Computed values

With PET-OMat-S (machine-learned potential), we obtain for a Sc dopant on a Hf site in CoHfSi (No. 62) (1/8 substitution) a substitution energy of 0.08 eV.
Calculations on a Be dopant on a Ni site in rhombohedral nickel carbide (1/24 substitution) with DFT (PBEsol) yield a substitution energy of 0.20 eV.
With HSE06 hybrid DFT, we obtain for a (001)-oriented Ir6TiMg5 surface (No. 71) (6.5 Å thin film) a work function φ of 4.33 eV.
Calculations on a neutral missing Mg atom in BiMgRb (No. 129) (24 atoms per supercell, pure elements as reference) with r2SCAN+rVV10 (remark: doubtful: it includes the strain energy of another functional's geometry) yield an energy of formation of 2.35 eV.
Calculations on a (10-10)-oriented GaHf6Sb2 surface (No. 189) (13.0 Å thin film) with r2SCAN meta-GGA yield an E_surf of 1.72 J/m².
Calculations on a neutral missing Ge atom (site 1 of 7) in SnGe13 (No. 44) (Ge-rich environment, 28 atoms per supercell) with BEEF-vdW (remark: doubtful: it includes the strain energy of another functional's geometry) yield an energy of formation of 0.98 eV.
Calculations on a (10-10)-oriented PdCoRh2Sc4 surface (No. 166) (6.5 Å thin film) with r2SCAN meta-GGA yield a mean NN distance of 2.610 Å, a z_max − z_min of the slab's atomic positions of 5.216 Å and a minimum nearest-neighbour distance of 2.460 Å.
With HSE06 hybrid DFT, we obtain for a (10-10)-oriented Al3Pd2IrY3 surface (No. 189) (6.0 Å thin film) a density of states within about 0.2 eV of the Fermi energy of 0.426 states/eV per atom.
Calculations on a (10-10)-oriented Ga2AgPd2Sc surface (No. 164) (7.6 Å thin film) with HISS yield a calculated E_g of 0.00 eV.
Calculations on a Si dopant on an In site (next to 4 P) in In4NP3 (No. 38) (1/16 substitution) with r2SCAN+D3(BJ) yield a calculated energy gap between occupied and unoccupied states of 0.000 eV.
Calculations on Sc4PAsBi2 (No. 10) with DFT (PBEsol) yield a density of states within about 0.4 eV of the Fermi energy of 0.398 states/eV per atom.
Calculations on a (110)-oriented ZnIr2Cr surface (No. 123) (3.8 Å thin film) with HSE06 hybrid DFT yield a work function φ of 4.93 eV.
Calculations on Bi substituting for Zn in Ag2ZnI4 (Pmn21) (1 in 4) with PBEsol+U yield a net spin magnetic moment per cell of 0.997 Bohr magnetons and a largest local magnetic moment (spin contribution) of 0.360 Bohr magnetons.
With mBEEF, we obtain for neutral antisite Bi on the Ca sublattice (site 1 of 2) in BiSnCa2O6 (No. 146) (30-atom simulation cell) a density of states within about 0.4 eV of the Fermi energy of 0.099 states/eV per atom.
With SCAN, we obtain for a neutral missing Ti atom (site 1 of 3) in Al8TaTi3 (No. 38) (36 atoms per supercell, pure elements as reference) (remark: doubtful: it includes the strain energy of another functional's geometry) an energy of formation of 1.98 eV.
Calculations on a (110)-oriented Pb5SSe2Te2 surface (No. 107) (8.8 Å thin film) with DFT-LDA yield an ionisation energy of 4.85 eV.
Calculations on a (110)-oriented Al2SiTe surface (No. 122) (10.5 Å thin film) with mBEEF yield an ionisation energy of 5.37 eV.
With AM05, we obtain for Mn3Nb2Ta (No. 123) a density of states within about 0.2 eV of the Fermi energy of 0.344 states/eV per atom.
With r2SCAN+rVV10, we obtain for a neutral H vacancy in CsAlH2 (Cmcm) (64-atom cell) a net spin magnetic moment per cell of 1 Bohr magnetons and a largest local magnetic moment (spin contribution) of 0.044 Bohr magnetons.
Calculations on La3PSe2 (Immm) with DFT (PBEsol) yield a density of states within about 0.4 eV of the Fermi energy of 0.460 states/eV per atom.
Calculations on In5AlP4As2 (Pm) with HSE06 hybrid DFT yield a calculated largest energy gap near the Fermi level of 1.333 eV and a calculated energy gap between occupied and unoccupied states of 1.333 eV.
With DFT (PBEsol), we obtain for a (101)-oriented Hf3Ge2 surface (No. 127) (4.9 Å thin film) an E_surf of 2.25 J/m².
With DFT-LDA, we obtain for Se substituting for Zn in chalcopyrite ZnGeP2 (I-42d) (1 in 8) (remark: doubtful: it includes the strain energy of another functional's geometry) a substitution energy of 2.73 eV.
Calculations on a neutral monovacancy in Ru (ruthenium metal) (36 atoms per supercell, pure elements as reference) with DFT (PBEsol) yield an energy of formation of 3.06 eV.